Simulation summary

compound  symmetry  case  method  remark  result
Ni  No. 225  gold impurity atom on the (111) facet, unreconstructed, with the B step (close-packed, with a triangular microfacet), on the vicinal (332) surface with terraces 11.3 Å wide, one Au per 7.3 Å of step, with Au attached to the step as an adatom  r²SCAN+rVV10 on rescaled PBEsol geometries  -  magnetic moment on the Au atom 0.0 μ_B
Ru2Si  Pnma  0.2 at.% excess Si  RPBE + dilute-defect thermodynamics  the same calculation in r2SCAN missed its lab check on diffusion in compounds  effective activation energy of Ru vacancy diffusion along the c axis at 300 °C (formation + migration) 2.71 eV; effective activation energy of Si vacancy diffusion along the c axis at 300 °C (formation + migration) 5.38 eV; effective diffusion activation energy, interstitial Ru, c direction, 300 °C, including formation and migration contributions 4.62 eV
4H-SiC  No. 186  Zr dopant on a C site, on the 2a site with 4 Si neighbours at a mean 1.89 Å  G₀W₀@r²SCAN + r²SCAN relaxation energies  less sure for a partly filled d or f shell; an unsure finite-size correction; the host's gap may be too narrow; not converged with the cell's size; not checked against measurements  E(3+/2+) - E_VBM 0.99 eV
gas-phase reaction Si(CH3)3(OCH(CH2N(CH3)2)(CH3)) → Si(CH3)3(OCHCH3) + CH3N(CH2)CH3  -  -  PBE0-D3(BJ)  not checked against measurements  reaction enthalpy Δ_rH at T = 298 K 304.1 kJ mol⁻¹; reaction entropy at 298 K and 1 bar 228 J/(mol K)
one antimony atom on an unsupported 1T-phase HfSe2 monolayer with one selenium vacancy on the upper side  -  where it lands from below  r²SCAN+rVV10  this method missed its lab check  out-of-plane position relative to the sheet center plane -3.24 Å
reaction Al(hfac)I2* → AlI2* + hfac* on Al-terminated θ-CuAl2(001)  -  hfac: hexafluoroacetylacetonate  rev-vdW-DF2  this method puts whole depositions too far uphill; an adsorbate has partly split; the surface itself rearranges  ΔE_r (each adsorbed species calculated separately) -0.16 eV
gas-phase dissociative ionization e⁻ + HfCl(OMe)3 → Hf(OMe)3⁺ + Cl + 2 e⁻  -  -  ωB97M-V//ωB97X-D3(BJ)  not checked against measurements  thermodynamic threshold energy at 0 K 11.38 eV
Al-doped m-Hf0.5Zr0.5O2 (P21/c), 12.5 cat% Al, with 3.12% compensating O vacancies  -  clamped to the polar phase's (111) plane at +2% biaxial strain, in its own lowest orientation, one quasi-random Hf14Zr14Al4O62 cell  r²SCAN+rVV10  -  V/N_cation 33.03 Å³; mean of the two in-plane normal stresses (positive in tension) 0.3 GPa
amorphous In-Ga-Zn oxide (In:Ga:Zn = 4:1:1)  -  O atom (bonded to 2 In and 1 Ga; 2.82 Å from the defect) at interstitial H (charge -1; as a hydroxyl; nearest metals In at 2.4 Å, In at 2.4 Å, In at 2.5 Å, In at 2.9 Å and Ga at 3.0 Å)  r²SCAN  such values missed their lab check; a learned potential made the glass; metals trap two of the electrons, and in HSE06 such forms are almost never as stable as charge +1; includes a lasting rearrangement of the glass  ¹⁷O C_Q 5.41 MHz; η_Q 0.15
clean p(2×2) Ge(100) with tilted (buckled) surface dimers and adsorbed NO  -  coverage 0.78 per nm², intact  r²SCAN+rVV10  -  shortest N-Ge bond length between adsorbate and surface 2.01 Å; largest N-O bond length change upon adsorption 0.028 Å
gas-phase reaction OsO3 → OsO2 + O  -  -  ωB97M-V//PBE0-D3(BJ)  not checked against measurements  bond dissociation enthalpy (BDE) at 298 K 575.4 kJ mol⁻¹; reaction Gibbs free energy at 298 K and 1 bar 529 kJ mol⁻¹; reaction Gibbs free energy at 500 K and 1 bar 497 kJ mol⁻¹; reaction Gibbs free energy at 700 K and 1 bar 466 kJ mol⁻¹
(101) surface of α-cristobalite SiO2 with a single-silanol density of 4.9 nm⁻²  -  surface O atom (bonded to Si, and to Hf of the adsorbate; 0.3 Å below the adsorbate-free surface's top heavy atom) beside the adsorbed product of the step O-Hf(C5H5)(NMe2)2* + NH3 → O-Hf(NH2)(NMe2)2* + CpH (earlier: HfCp(NMe2)3 binds at O-H and loses NMe2 as HNMe2), coverage 0.61 per nm²  r²SCAN ΔSCF on r²SCAN+rVV10 geometries  its lab check passed, but had no case like this; the product may have lower forms  binding energy E_b of the oxygen 1s level with respect to the vacuum level of the surface without adsorbates (calibrated to one measured line) 536.44 eV; O 1s BE shift from the substrate signal -1.53 eV; initial-state contribution to the O 1s core-level shift relative to the substrate peak -0.92 eV; O 1s core-level shift from the substrate line (final-state part only) -0.61 eV
amorphous In-Ga-Zn oxide (In:Ga:Zn = 4:2:3)  -  O atom (bonded to 3 In; 3.96 Å from the defect) at interstitial H (charge -1; as H on metal; nearest metals In at 1.8 Å, In at 2.2 Å, Zn at 2.4 Å, In at 2.5 Å and In at 3.1 Å)  r²SCAN  not checked against measurements; a learned potential made the glass; usually not the lowest form at this charge; without the cell's charged background, about 0.2 eV higher per unit of positive charge; with the core hole its sign may differ  initial-state ΔBE(O 1s) vs. the O mean in the defect-free film -0.18 eV; O 1s binding energy shift without final-state effects, relative to the same atom in the absence of the defect -0.12 eV
amorphous 1:1:2 indium-gallium-zinc oxide  -  O atom (bonded to 2 In and 2 Zn; 3.79 Å from the defect) at interstitial H (charge -1; as a hydroxyl; nearest metals Zn at 2.4 Å, Zn at 2.5 Å, In at 2.7 Å, Zn at 2.8 Å and Zn at 3.3 Å)  r²SCAN  not checked against measurements; a learned potential made the glass; metals trap two of the electrons, and in HSE06 such forms are almost never as stable as charge +1; includes a lasting rearrangement of the glass; without the cell's charged background, about 0.2 eV higher per unit of positive charge; with the core hole its sign may differ  initial-state ΔBE(O 1s) vs. the O mean in the defect-free film -0.45 eV; O 1s binding energy shift without final-state effects, relative to the same atom in the absence of the defect 0.12 eV
gaseous InH2(AsH3)  -  name: (arsine)dihydridoindium  ωB97X-D3(BJ)  -  zero-point energy E_ZP 0.957 eV; min. harmonic vib. freq. 99 cm⁻¹; max. harmonic vib. freq. 2330 cm⁻¹
the gas-phase ion-pair formation e⁻ + HfCl3(NCO) → HfCl2(NCO)⁺ + Cl⁻ + e⁻  -  -  B2GP-PLYP-D3(BJ)//ωB97X-D3(BJ)  not checked against measurements  thermodynamic threshold energy at 0 K 9.33 eV
Hf0.5Zr0.5O2 (polar orthorhombic, No. 29) doped with La on 12.5% of cation sites and F on 6.25% of anion sites  -  stress-free, one quasi-random Hf14Zr14La4O60F4 cell  DFT-LDA  not checked against measurements  a-axis lattice constant 5.265 Å; lattice parameter b 5.077 Å; c-axis length 5.121 Å
amorphous In-Zn-O with In:Zn = 1:2  -  O atom (bonded to 1 In and 3 Zn; 3.79 Å from the defect) at an O vacancy (charge +2; the missing O was bonded to 1 In and 3 Zn; nearest metals In at 2.3 Å, Zn at 2.4 Å, Zn at 2.5 Å, Zn at 2.7 Å and Zn at 3.3 Å)  r²SCAN  such values missed their lab check; a learned potential made the glass  ¹⁷O C_Q 2.26 MHz; η_Q 0.58
amorphous In-Zn-O with In:Zn = 1:3  -  Zn atom (bonded to 4 O; 2.87 Å from the defect) at interstitial H (charge -1; as H on metal; nearest metals Zn at 1.6 Å, Zn at 1.9 Å, In at 2.7 Å, Zn at 2.9 Å and Zn at 2.9 Å)  HSE06 on r²SCAN geometries  such values missed their lab check; a learned potential made the glass; usually not the lowest form at this charge; includes a lasting rearrangement of the glass  C_Q(⁶⁷Zn) 19.1 MHz
bare Ru(0001)  -  reaction Hf(MeCp)2Me(OMe) → C14H19HfO* + H* (by C-H scission; Hf(MeCp)2Me(OMe) = methoxo(methyl)bis(methylcyclopentadienyl)hafnium) at a full inhibitor layer of (dimethylamino)trimethylsilane (bound by SiMe3(NMe2) → SiC5H14N* + ½ H2; 1.9 per nm²), 1.57 nm² cell, gas at 10 Pa  transition-state theory on r²SCAN+rVV10  not checked against measurements; an unconfirmed saddle; the inhibitors move aside, over an unknown barrier; with estimated vibrations  Arrhenius activation energy for reaction from the adsorbed state (250 °C) 0.41 eV; log10 of the forward prefactor in s⁻¹ at 250 °C, with the adsorbed state as the initial state 10.5; log k (base 10, k in s⁻¹) for the surface reaction from the adsorbed state at 250 °C 6.5; log10(k_rev/s⁻¹) at 250 °C 9.2; lg of the reactive collision probability at the surface at 250 °C -6.7
reaction MoBr(CO)(g) + e⁻ → Mo(CO)⁺(g) + Br⁻(g) + e⁻  -  -  B2GP-PLYP-D3(BJ)//ωB97X-D3(BJ)  not checked against measurements  thermodynamic threshold energy at 0 K 7.31 eV
amorphous Ga-Zn-O with Ga:Zn = 1:2  -  O atom (bonded to 1 Ga and 3 Zn; 3.66 Å from the defect) at an O vacancy holding two H (charge 0; as two H on metals; the missing O was bonded to 2 Ga and 1 Zn; nearest metals Ga at 1.8 Å, Zn at 2.0 Å, Zn at 2.5 Å, Zn at 2.6 Å and Zn at 3.5 Å)  HSE06 on r²SCAN geometries  such values missed their lab check; a learned potential made the glass; includes a lasting rearrangement of the glass; the sign means little, as η is near 1  ¹⁷O C_Q -3.16 MHz
Si  -  pair made of C on a lattice site and an interstitial N atom, charge -1, Cs symmetry, local vibrational mode: the 5th highest of 5  r²SCAN  -  proportion of the vibrational mode's kinetic energy localised on the carbon of the defect 0.77; squared amplitude of the normalised mass-weighted eigenvector on a Si atom 2.02 Å from the defect C, larger of 2 such values 0.07; kinetic energy fraction of the mode localized on the smaller contributor of the 2 Si neighbors at 2.02 Å from the defect C 0.07; mode KE fraction on one Si (1.94 Å from defect C) 0.03; mode KE fraction on one Si (1.63 Å from defect N) 0.02; tilt of the defect C atom's oscillation direction away from ⟨110⟩ 0 °
near-interface H_i at the Al0.25Ga0.75N(0001)/Al2O3 interface  -  1.4 Å into the amorphous Al2O3 from interface 1, the Ga face, (0001), of Al0.25Ga0.75N against Al2O3, bonded to 1 H at charge +1, bonded to 1 Al + 1 Ga at charge -1  HSE  one site in one model; a metastable level; the defect moves or rebonds away from this site; its depth differs with its charge; this method missed its lab check  Fermi level position above the Al0.25Ga0.75N VBM where the stable charge state changes between 0 and -1 2.65 eV; trap level (0/-1) below E_C of Al0.25Ga0.75N 1.07 eV; E_t − E_v (0/-1), a-Al2O3 2.99 eV; (0/-1) charge transition level below the CBM of amorphous Al2O3 2.45 eV
Ni2Si thermal ALD (Ni(CO)4 → Si2Cl6 → H2) on Ni-terminated delta-Ni2Si(100) (b < a < c)  -  doses: 10 Pa for 2 s then 100 Pa for 10 s then 100 Pa for 10 s, with 5 s purges  a mean-field microkinetic model on RPBE//rev-vdW-DF2 (worse than guessing on published processes)  this model missed its lab check; growth from the precursor alone may be false; the model has no sink for the precursor's carbon, so any that stays limits growth; unlimited, CVD-like growth from an endless supply of gas, off the film's composition, with solid C favoured  net Ni gain per ALD cycle at a substrate temperature of 400 °C 140000 atoms/nm²; net Si gain per ALD cycle at a substrate temperature of 400 °C 0.00 atoms/nm²
the reaction CHNC(CH3)NCH* → CHNC(CH3)NC* + H* on Al/Co-terminated CoAl(110)  -  -  harmonic transition-state theory on rev-vdW-DF2  this method missed its lab check on barriers  log10 of the forward rate coefficient in s⁻¹ at 200 °C 10.7; log10 of the forward rate coefficient in s⁻¹ at 300 °C 11.2; log10 of the forward rate coefficient in s⁻¹ at 400 °C 11.5; log10 of the site-normalized backward rate constant in s⁻¹ at unit coverages, 300 °C 5.4
perovskite (SrTiO3)_8 containing 5 substitutional Hf at Ti positions  -  one quasi-random cell, stress-free, space group P1, pseudocubic axes a ≤ b ≤ c  DFT-LDA  not checked against measurements; omits the quantum motion that keeps real SrTiO3 non-polar; includes local shifts around the defects  mean Ti polar displacement ⟨u_a⟩ 0.071 Å; average b-axis polar displacement of titanium atoms 0.067 Å; polar displacement parallel to c averaged over titanium sites 0.003 Å
amorphous InGaZnO4 generated with a cooling rate of 3 K/ps  -  Ga atom (bonded to 4 O; 3.50 Å from the defect) at an O vacancy (charge 0; the missing O was bonded to 1 In, 1 Ga and 1 Zn; nearest metals Ga at 1.5 Å, Zn at 1.8 Å, In at 1.8 Å, In at 3.4 Å and Zn at 3.4 Å)  r²SCAN  not checked against measurements; a learned potential made the glass; with the core hole its sign may differ  initial-state ΔBE(Ga 1s) vs. the Ga mean in the defect-free film -0.44 eV; Ga 1s binding energy shift without final-state effects, relative to the same atom in the absence of the defect 0.22 eV
gas-phase dissociative ionization e⁻ + TaCl2(OEt) → TaCl2 + OEt⁺ (rearranged) + 2 e⁻  -  -  PBE0-D3(BJ)//ωB97X-D3(BJ)  not checked against measurements; a ground state's spin is unsure  thermodynamic threshold energy at 0 K 11.24 eV
nickel adatom on titanium (0001)  -  -  transition-state theory on RPBE with PBEsol's prefactor  the same calculation in r2SCAN+rVV10 missed its lab check on barriers  per-path rate constant for hopping in the lowest-barrier direction at 25 °C 7.5e+09 s⁻¹; per-path rate constant for hopping in the lowest-barrier direction at 100 °C 2.5e+10 s⁻¹; per-path rate constant for hopping in the lowest-barrier direction at 250 °C 9.9e+10 s⁻¹
amorphous Al2O3 with 7.2×10¹⁴ OH/cm²  -  MoOF4 adsorbed, 1.11 nm² cell  transition-state theory on rev-vdW-DF2//r²SCAN+rVV10  not checked against measurements; one patch of a glass that a learned potential made; the reference surface relaxed to a lower form; the slab has a lower form  activation energy of non-dissociative desorption at 250 °C (Arrhenius) 1.63 eV; log10 k_des (k_des in s⁻¹) for desorption of the intact molecule at 150 °C -1.9; log10 k_des (k_des in s⁻¹) for desorption of the intact molecule at 250 °C 1.8; log10 k_des (k_des in s⁻¹) for desorption of the intact molecule at 350 °C 4.3; log10 k_des (k_des in s⁻¹) for desorption of the intact molecule at 450 °C 6.1
bare Mo(110)  -  reaction Ti(NMe2)4 → C8H23N4Ti* + H* (by C-H scission; Ti(NMe2)4 = tetrakis(dimethylamido)titanium), 1.12 nm² cell  optB88-vdW//r²SCAN+rVV10  r2SCAN+rVV10 missed its lab check on barriers  E_TS − E_IS, with the adsorbed state as initial state (IS) 0.45 eV; ΔE‡ relative to the separated reactants -2.66 eV